DFT results

clean Ru(0001), O atom (bonded to S, and to Ru of the surface; one of 2 alike) of intact adsorbed MeSO3H, coverage 0.99 × 10¹⁴ cm⁻² by r²SCAN+rVV10 (remark: at best metastable, as a reacted form is lower) => bond length O-S 1.45 Å, bond length O-Ru (to the surface) 2.31 Å, height above the adsorbate-free surface's top heavy atom 2.3 Å
Si(001)-(2×1):H at an in-plane strain of −1.5%, reaction PH3(g) + H* → PH2* + H2(g) (exchange with a surface group; the two bonds swap partners) at a surface Si atom, lateral cell area of 2.29 nm² by ωB97M-V//r²SCAN+rVV10 with a CCSD(T) cluster correction (remark: not checked against measurements) => activation barrier (from the adsorbed state) 2.55 eV, transition-state energy (relative to the separated reactants) 2.29 eV, reverse barrier (from the adsorbed products) 2.58 eV, overall barrier (largest rise from any state to a later one, desorption included) 2.55 eV
aqueous cleavage of the Si-O bond of Si(CH2NH2)(OH)2-OSiH3 (a cluster model of a low-k film or a silane's monolayer) by F⁻, 3 extra explicit H2O, [etchant] = 1 M, associative pathway by r²SCAN-D4/SMD//B3LYP-D4 (remark: this method missed its lab check) => Gibbs energy of the reactant complex relative to the separated reactants (25 °C) -17.8 kJ/mol, Gibbs energy of the first transition state relative to the separated reactants (Si-F forms, 25 °C) 12.6 kJ/mol, Gibbs energy of the intermediate relative to the separated reactants (adduct, 25 °C) 5.9 kJ/mol, Gibbs energy of the second transition state relative to the separated reactants (Si-O breaks, 25 °C) 31.6 kJ/mol, Gibbs energy of the product complex relative to the separated reactants (25 °C) -8.0 kJ/mol
HfZrO4 (Pc), C on O's site, polar orthorhombic phase, Hf and Zr in alternate (001) planes, charge +1, spin 1/2, on the O site with 2 Hf and 2 Zr at a mean 2.19 Å, about C1 symmetry, nucleus: O with 2 Zr at 2.04 to 2.27 Å and 1 Hf at 2.08 Å, 2.57 Å from the atom with the most spin by r²SCAN on HSE06 geometries (remark: this charge is never the stable one) => quadrupole coupling eQVzz/h of ¹⁷O 1.60 MHz, net spin on the atom (in its Voronoi cell) 0.042 electrons
Sn-O bond breaking by HF2⁻(aq) in SnO2 modeled as a Sn(OH)3-OSn(OH)3 cluster, 1 further explicit water, etchant at 1 mol/L, a path on which the metal first binds the new group by ωB97M-V/C-PCM//B3LYP-D4 (remark: this method missed its lab check; the metal has fewer neighbors than in many solids, so may react far more easily than its film; the metal may hold too few waters; with so few waters the separated reactants lie too high, so the etchant seems too reactive; ωB97M-V's barriers on metals are below measured ones; forms with a further bridge, which can be much lower, were left out) => Gibbs energy barrier at 25 °C (largest rise from the reactants or any minimum reached first) 53.1 kJ/mol, log10 of the Eyring rate per bond in s⁻¹ (25 °C, 1 mol/L of etchant) 3.5
polar o-phase (Pca21) HfO2 (100) film with 4 layers of metal ions and vacuum on both sides, polar axis along c, 2 H2O adsorbed on each surface per 25 Å² cell by HSE06 on r²SCAN+rVV10 geometries (remark: not checked against measurements) => energy relative to the bulk monoclinic (P21/c) phase and free H2O at 0 K 85.5 meV per cation, energy of the crystal that it was cut from relative to the bulk monoclinic (P21/c) phase 72.4 meV per cation
Σ37 (743)[-111] symmetric tilt grain boundary in CsCl-type NiAl by r2SCAN (remark: a lower structure may exist; may depend on the cell's size) => shortest Al-Al distance 2.57 Å, shortest Al-Ni distance 2.33 Å, shortest Ni-Ni distance 2.49 Å
the reaction Ti(N(CH3)2)4* → Ti(N(CH3)2)3* + N(CH3)2* on Si-terminated C54-TiSi2(111) precovered with 17.6 Ti per nm², 1.82 nm² cell by harmonic transition-state theory on RPBE//rev-vdW-DF2 (remark: the barrier may be too high, as the path starts above the reactants' lowest state; the program warned about an electronic state; may be too fast, as any rise to the separated fragments isn't counted) => log10 of the reaction probability per collision from the gas (300 °C) -11.0
Si substituting for Mo at the coincidence interface of tetragonal MoSi2(110) with β-Si3N4(0001), one antisite atom per 0.53 nm², matched at 3:1 surface cells, rotated by 29.9°, Si3N4 strained by 3.1% and 2.8% by PBEsol (remark: the same calculation in r2SCAN missed its lab check; an idealized interface, with no sites tried inside the Si3N4; the two sides sheared, so it depends on the coverage; the fracture surfaces are metastable) => Rice-Wang change in the work of separation per antisite atom (negative if embrittling) (antisite atom on the MoSi2 fracture surface) -0.02 eV
SiO2(101) (α-cristobalite, 4.9 single silanols/nm²), band of the Si-O stretch of OH bonded to Si (mixed with the motion of the slab's own bonds; the higher in wavenumber of 2 such; one mode per cell) at the reacting site after the step O-H* + Hf(MeCp)2Me(OMe) → O-Hf(MeCp)2(OMe)* + CH4, A_cell = 1.6 nm² by rev-vdW-DF2 (remark: not checked against measurements; the product may have lower forms) => infrared intensity (per cell, field normal to the surface) 8.1 km/mol
AlCl3 on OH/H-terminated AlN(10-10), one OH per top Al and one H per top N, molecular adsorbate, areal density 1.08 nm⁻² by r²SCAN+rVV10 (remark: not checked against measurements; the surface is metastable, as it has a lower form; a bond of the surface opens) => adsorption energy (against half a free Al2Cl6 molecule) -1.57 eV
CuAu-I ordered As2GaIn, In monovacancy, N↑ − N↓ equivalent to 1 μB at q = 0 and 2 μB at q = -1 by DD-r²SCAN (remark: from an extrapolated curve; such values missed their lab check) => relaxation energy (charge 0, from the geometry of charge -1) 0.27 eV, Huang Rhys factor (charge 0, from the geometry of charge -1) 26
outward C diffusion at the Si-terminated (112) surface of tetragonal WSi2, absorbed C (up to 2.15 Å deep) to adsorbed, each in its lowest-energy site, 1.2 atoms/nm² by RPBE on rescaled rev-vdW-DF2 geometries (remark: not checked against measurements; a lower route may have been missed) => overall barrier (without zero-point energy) 0.39 eV
NMe3 adsorbed on hydroxylated α-Al2O3(0001), with 15.3 bridging OH per nm², molecular adsorbate, areal density 0.73 nm⁻² by ωB97M-V//r²SCAN+rVV10 (remark: not checked against measurements) => adsorption energy (negative if bound) -0.66 eV
cubic indium oxide, substitutional Fe impurity at the In site, charge 0, spin 5/2, on the In site with 6 O at a mean 2.19 Å, about C2 symmetry, nucleus: In with 6 O at 2.13 to 2.24 Å, 3.83 Å from the atom with the most spin, mean of 2 alike by HSE06 => net spin on the atom (in its Voronoi cell) 0.003 electrons, net s spin on the atom (in its PAW sphere) 0.001 electrons, net p spin on the atom (in its PAW sphere) 0.002 electrons, net d spin on the atom (in its PAW sphere) 0.001 electrons
zinc blende silicon carbide, substitutional Fe impurity at the Si site, 1 × 10^20 defects per cm^3, each with charge -1 and 5 unpaired electrons, no phonon scattering by free carriers by r²SCAN + T-matrix and Boltzmann transport (remark: this method missed its lab check on dopants that give free carriers; the defect's scattering is probably a little low; leaves out scattering by the defect's spin or reorientation; may not be converged in the phonon mesh) => lattice thermal conductivity at 200 K 408 W/(m K), lattice thermal conductivity at 400 K 201 W/(m K), lattice thermal conductivity at 600 K 139 W/(m K)